Simulation summary

At the a hydrogen-like model (on r2SCAN's band mass) level, the point defect N_C in wurtzite carborundum (remark: a hydrogen-like estimate) shows a defect's donor level by HSE06, below the conduction-band bottom of 0.05 eV and a defect's deepest level by HSE06, from the nearer band edge of 0.05 eV.